Co8IrS8 (space group No. 225) | r2SCAN meta-GGA | interband ε2 (0.5 eV) 52 | interband ε2 (0.75 eV) 37 | interband ε2 (1 eV) 30 | interband ε2 (1.25 eV) 21 | interband ε2 (1.5 eV) 20 | interband ε2 (2 eV) 28
HfZrCuZn (space group No. 216) | r2SCAN meta-GGA | interband ε2 (0.5 eV) 22 | interband ε2 (0.75 eV) 26 | interband ε2 (1 eV) 29 | interband ε2 (1.25 eV) 26 | interband ε2 (1.5 eV) 25 | interband ε2 (2 eV) 19
C15 LuFe2 | r2SCAN meta-GGA | interband ε2 (3 eV) 12 | interband ε2 (5 eV) 6.5
Ca2CuGa7 (space group No. 99) | r2SCAN meta-GGA | interband ε2 (3 eV) 20 | interband ε2 (5 eV) 6.2
ordered Ti2Te2.5S0.5 (space group No. 12) | r2SCAN meta-GGA | interband ε2 (3 eV) 13 | interband ε2 (5 eV) 6.7
Cu6AlGe (space group No. 25) | r2SCAN meta-GGA | interband ε2 (3 eV) 10 | interband ε2 (5 eV) 7.4
Ca2Ni (space group C2/m) | r²SCAN+rVV10 | interband ε2 (0.5 eV) 58 | interband ε2 (0.75 eV) 37 | interband ε2 (1 eV) 28 | interband ε2 (1.25 eV) 22 | interband ε2 (1.5 eV) 17 | interband ε2 (2 eV) 12
La2ScPt4Sn3 (space group P-4m2) | r2SCAN meta-GGA | interband ε2 (0.5 eV) 73 | interband ε2 (0.75 eV) 47 | interband ε2 (1 eV) 23 | interband ε2 (1.25 eV) 20 | interband ε2 (1.5 eV) 16 | interband ε2 (2 eV) 13